First-principles data

crystal & space group & case & functional & remark & result \\
\hline
CuSbTe2 & R3m & - & GGA-PBE & - & formation energy per atom 0.10 eV atom⁻¹ \\
Ti3GeO8 & P3m1 & +2% biaxial strain in the (11-20) plane, other dimensions held & GFN1-xTB (tight binding) & - & strain energy per atom 8.246 meV/atom; average in-plane normal stress (+ tensile, − compressive) 3.027 GPa \\
Fe$_2$CoNi & Pmmm & +1% isotropic strain within the (100) plane & GGA-PBEsol & - & mean atomic volume 10.9 Å^3/atom \\
PtSeTe & - & sheet & DFT-LDA & doubtful & E$_{vac}$ − E$_{VBM}$ 5.81 eV \\
Mo$_3$CrN$_4$ & P$\bar{6}$m2 & +0.8% isotropic strain within the (0001) plane & GGA-PBEsol & - & lattice strain perpendicular to the (0001) planes -0.420 % \\
1T-VSe2 & P-3m1 & on the lattice of PtSe2 & PBE+D3(BJ) & - & ⟨ρλ⟩ (orientational average) 13.31 10⁻¹⁶ Ω m²; ρλ perpendicular to the c-axis 10.28 10⁻¹⁶ Ω m²; bulk resistivity × MFP, c direction 32.34 10⁻¹⁶ Ω m² \\
Hg$_5$STe$_4$ & I4/mmm & - & PET-OMat-S (machine-learned potential) & without LO-TO splitting & highest phonon wavenumber at q = 0 (without LO–TO splitting) 153 cm^-1 \\
In$_3$AlN$_4$ & Pm & ε_[100] = -2%, uniaxial & mBJ & - & CBM effective mass 0.18 mₑ \\
Ge2BiSbTe5 & P1 & P1 order with 56% unlike pairs & GGA-PBEsol & - & mean atomic volume 30.8 Å^3/atom \\
WMoO$_6$ & - & sheet, under an in-plane biaxial strain of +2.4% & r²SCAN & - & calculated band gap 2.09 eV \\
AlPO4 & P21 & - & GGA-PBEsol & - & energy difference ΔE with respect to the P3221 phase -0.61 meV/atom \\
GeSnSe$_4$ & - & sheet & PET-OMAD-S (machine-learned potential) & without LO-TO splitting & highest phonon wavenumber at q = 0 (without LO–TO splitting) 271 cm^-1 \\